{"compound": "Ti₃Ru₂Pt", "space_group": "P4/mmm, No. 123", "system": "(110) facet, 4.4 Å film", "method": "DFT (r2SCAN)", "theoretical energy band gap [eV]": 0.0}
{"compound": "La₂GeI₂", "space_group": "P-3m1, No. 164", "method": "r2SCAN+rVV10", "theoretical energy band gap [eV]": 0.5}
{"compound": "Sc₂Au₄ZnGa", "space_group": "R-3m, No. 166", "method": "r2SCAN+SOC", "theoretical energy band gap [eV]": 0.0}
{"compound": "Sc₃O", "space_group": "P6₃22, No. 182", "system": "(11-20) facet, 8.4 Å film", "method": "DFT (PBEsol)", "theoretical energy band gap [eV]": 0.0}
{"compound": "Au₆Cu₇", "space_group": "R-3m, No. 166", "system": "(10-11) facet, 4.2 Å film", "method": "hybrid DFT (HSE06)", "theoretical energy band gap [eV]": 0.0}
{"compound": "HfVO4", "space_group": "C2/m", "system": "(100) surface, 6.0 Å film", "method": "hybrid DFT (HSE06)", "theoretical energy band gap [eV]": 3.1}
{"compound": "CaRh₂Ge₂", "space_group": "P4/nmm, No. 129", "method": "hybrid DFT (HSE06)", "theoretical energy band gap [eV]": 0.0}
{"compound": "W2Mo8Cr", "space_group": "C2/m", "method": "DFT (LDA)", "theoretical energy band gap [eV]": 0.0}
{"compound": "Ta₃Mo", "space_group": "Pmma, No. 51", "system": "(100) facet, 9.2 Å film", "method": "DFT (LDA)", "theoretical energy band gap [eV]": 0.0}
{"compound": "chalcopyrite CdSiAs2", "space_group": "I-42d", "method": "GLLB-SC", "theoretical energy band gap [eV]": 1.3, "experiment": "band gap 1.6 eV"}
{"compound": "PrCrO4", "space_group": "I41/amd", "method": "PBEsol+SOC", "theoretical energy band gap [eV]": 0.0}
{"compound": "TiPt2", "system": "(010) film, about 8 Å thick, with Ag for the outermost Pt", "method": "DFT (LDA)", "theoretical energy band gap [eV]": 0.0}
{"compound": "WPd₂Ag", "space_group": "P4/mmm, No. 123", "system": "(110) facet, 3.9 Å film", "method": "PBEsol+DMFT", "theoretical energy band gap [eV]": 0.0}
{"compound": "La₂RhSn₄", "space_group": "Amm2, No. 38", "system": "(010) facet, 9.2 Å film", "method": "DFT (r2SCAN)", "theoretical energy band gap [eV]": 0.0}
{"compound": "HgZnSSe", "space_group": "Pm, No. 6", "system": "(010) facet, 10.1 Å film", "method": "hybrid DFT (HSE06)", "theoretical energy band gap [eV]": 2.0}
{"compound": "ordered Sn₀.₅Ge₀.₅Te", "space_group": "R3m, No. 160", "system": "ultrathin sheet, 1 layer", "method": "TASK", "theoretical energy band gap [eV]": 0.9}